{"compound": "ferroelectric orthorhombic (Pca2_1) Hf0.5Zr0.5O2(111) sandwiched between short-circuited N-terminated VN(111) electrodes", "system": "6 cation planes thick, ordered alloy, rock-salt VN strained to fit the film, abrupt single-domain model, polarization counted from cubic fluorite", "method": "PBEsol with a finer k-mesh on r2SCAN+rVV10 geometries", "remark": "the same calculation in r2SCAN+rVV10 missed its lab check; the electrode is strained by up to 6.9%; an electrode reconstructed; includes any change in the interface's bonding", "change in electron Schottky barrier height on polarization reversal (P away from minus toward the electrode) [eV]": 0.11}
{"compound": "the reaction C2* → 2 C* on Ir(211)", "method": "RPBE//rev-vdW-DF2", "Ea from the adsorbed reactant [eV]": 1.43}
{"compound": "MoI3 adsorbed on the Mo(111) surface", "method": "RPBE//rev-vdW-DF2", "remark": "the same calculation in rev-vdW-DF2 missed its lab check", "ΔE_ads (negative for stable adsorption) [eV]": -6.45, "reaction energy of formation from solid molybdenum, gaseous HI and gaseous H2 [eV]": -6.10}
{"compound": "4H-silicon carbide", "system": "hydrogen on the carbon site (H_C), on the 2a site with 4 Si neighbours at a mean 1.89 Å", "method": "DD-RSH-CAM", "emission linewidth at 300 K for hole capture by the 0 charge state [eV]": 0.45}
{"compound": "quartz (silica)", "space_group": "P3221, #154", "system": "oxygen–hydrogen defect pair (O_i–H_i), charge +1, C1 symmetry, local vibrational mode: the highest of 3, mainly a stretch of O-H", "method": "PBEsol at r2SCAN's lattice", "remark": "rough, as the stretch pulls hard on its neighbours", "harmonic frequency ω [cm⁻¹]": 2926}
{"compound": "carbon", "space_group": "Fd-3m, #227", "system": "primary knock-on carbon atom, bonded to 4 C, 184-atom cell at 0 K, kicked along [-1 -0.32 -0.49], 54° from pointing at a bonded neighbour, on a line that passes 0.4 Å from the C atom 2.9 Å ahead, one trajectory after a recoil of 42.8 eV", "method": "HSE06 on r2SCAN geometries", "remark": "not checked against measurements", "maximum potential energy along the trajectory relative to the perfect crystal [eV]": 36.50}
{"compound": "(NH2 + H)/Si(100)-(2×1) (one pair per dimer, all NH2 on one side of the row)", "system": "Hf atom (in C9H24HfN3; bonded to 3 N, and to 2 N of the surface) of the adsorbed product of the step N-H* + Hf(NEtMe)4 → N-Hf(NEtMe)3* + HNEtMe, coverage 0.85 per nm²", "method": "PBEsol ΔSCF on r2SCAN+rVV10 geometries", "remark": "not checked against measurements; the product may have lower forms; less sure, as electrons probably drifted into a level that the hole pulls down; less sure for a transition metal in a compound", "Hf 4f7/2 binding energy shift relative to Hf bonded to 4 N in gas-phase Hf(NEtMe)4 [eV]": -0.88}
{"compound": "gas-phase reaction Si(CH3)3(N(CH3)2) + Si(O)(OSiH3)3 → Si(CH2)(CH3)2(N(CH3)2) + Si(OH)(OSiH3)3", "system": "second reactant: a molecular model of a non-bridging oxygen, which is an Si-O radical; surface modeled: silica", "method": "transition-state theory with Eckart tunneling on PW6B95-D3(BJ)//ωB97X-D3(BJ)", "remark": "not checked against measurements; overstated, as the saddle lies below the reactants", "log₁₀[k∞(100 °C)/(cm³ molec⁻¹ s⁻¹)]": -13.6, "log₁₀[k∞(200 °C)/(cm³ molec⁻¹ s⁻¹)]": -14.5, "log₁₀[k∞(300 °C)/(cm³ molec⁻¹ s⁻¹)]": -15.0, "log₁₀[k∞(400 °C)/(cm³ molec⁻¹ s⁻¹)]": -15.4}
{"compound": "Si44N62H26 model of a-SiN:H with 20% hydrogen content", "system": "one N2 molecule, at one cell's bottleneck, in a ring of 6 Si and 6 N atoms, centred 1.52 Å from the nearest atom of the undisturbed glass, closest contact N to H 2.03 Å", "method": "transition-state theory on r2SCAN+rVV10", "remark": "not checked against measurements; the glass is a bond-switching model; for the intact gas, which may also react with the glass; uncertain by an order of magnitude or more; a real film may be far more permeable", "log10 of that cell's dilute-gas permeability in mol/(m s Pa) at 25 °C": -71.3, "log10 of that cell's dilute-gas permeability in mol/(m s Pa) at 200 °C": -50.7, "log10 of that cell's dilute-gas permeability in mol/(m s Pa) at 400 °C": -40.2}
{"compound": "the gas-phase dissociative electron attachment e⁻ + AsH(NMe2) → AsH⁻ + NMe2", "method": "CCSD(T)//ωB97X-D3(BJ)", "remark": "not checked against measurements", "thermochemical threshold at 0 K [eV]": 1.30}
{"compound": "amorphous In-Ga oxide (In:Ga = 1:5)", "system": "Ga atom (bonded to 4 O at 1.84 to 1.88 Å) (the lower in coupling of 2 such), defect-free, quenched sample 1", "method": "LAK on r2SCAN geometries", "remark": "such values missed their lab check; a learned potential made the glass", "C_Q(⁷¹Ga) [MHz]": 13.1}
{"compound": "beta-silicon nitride", "system": "gold on the silicon site (Au_Si), in its lowest form at each charge", "method": "r2SCAN", "remark": "the spin is unsure; not checked against measurements", "defect relaxation volume in charge state -1 at EF = E_VBM [Å3]": 11.2, "relaxation volume (charge state -1, electron reservoir at the CBM) [Å3]": 8.9, "dΔE_f/dε for (001) in-plane biaxial strain (positive in tension), q = -1, εF = 0 at the VBM [meV/%]": -273, "dE_f/dε for uniaxial stress ∥ [100] (ε > 0 in tension, q = -1, EF = E_VBM, min. over orientations) [meV/%]": -166, "formation energy change per unit tensile strain under [100] uniaxial stress, highest value over orientations, q = -1, EF at the valence band maximum [meV/%]": -3}
{"compound": "a free-standing (111) film of 5 cation layers cut from cubic (Fm-3m) HfO2", "system": "with 2 H2O taken up on each face per 44 Å² cell", "method": "LDA on r2SCAN+rVV10 geometries", "remark": "not checked against measurements; the film left that phase as it relaxed, and what it became depends on the search; sensitive to the arrangement of H", "absolute electrostatic potential energy difference between the vacuum regions on either side of the slab [eV]": 0.00}
{"compound": "interstitial H near the interface of SiO2 on Si0.75Ge0.25(001) strained to Si", "system": "8.3 Å into the Si0.75Ge0.25 from interface 1, bonded to 1 Ge + 1 Si at charge +1, bonded to 1 Si at charge -1", "method": "r2SCAN", "remark": "one site in one model; the same calculation in HSE06 missed its lab check", "+1/-1 CTL relative to the Si0.75Ge0.25 VBM [eV]": 0.25}
{"compound": "aqueous-phase Si–O bond scission by HF + H3O⁺ in the SiO2 model cluster Si(OSiH3)(OH)F-OSiH3", "system": "3 further explicit waters, etchant at 1 mol/L, its parts already together, associative path", "method": "ωB97M-V/SMD//B3LYP-D4", "remark": "this method missed its lab check; the change with temperature is unreliable", "Gibbs free energy barrier at 80 °C (largest rise from the reactants or any preceding minimum) [kJ mol⁻¹]": 64.2, "decadic logarithm of the Eyring–Polanyi rate per bond in s⁻¹ at 80 °C with the pre-formed etchant complex at 1 mol dm⁻³": 3.4}
{"compound": "bare Ru(0001)", "system": "reaction HfCp(NMe2)3 → Hf(C5H5)(NMe2)2* + NMe2* (HfCp(NMe2)3 = (cyclopentadienyl)tris(dimethylamido)hafnium) at a full inhibitor layer of butanal (bound by butanal → C4H7O* + ½ H2; 3.8 per nm²), less one molecule per cell,, 1.57 nm² cell, gas at 10 Pa", "method": "transition-state theory on r2SCAN+rVV10", "remark": "not checked against measurements; from a constrained structure, not a true saddle; the inhibitors move aside, over an unknown barrier; the top may be a constrained point on the way into the layer; with estimated vibrations", "log₁₀ of the Arrhenius prefactor for the surface reaction starting from the adsorbed state, in s⁻¹, at 250 °C": 8.4, "common logarithm of the forward reaction rate coefficient (per second, from the adsorbed state) at 250 °C": -1.8}